PBEsol predicts that trigonal BaCaZn₂Si₂ [P-3m1] has an elastic modulus C33 of 57.37 GPa, an elastic modulus C44 of 40.12 GPa, a Poisson's ratio (Hill) of 0.211, an isotropic aggregate V_P of 4.873 km s⁻¹, a polycrystalline shear wave velocity of 2.950 km s⁻¹ and an elastic-constant Debye temperature T_D of 341.8 K.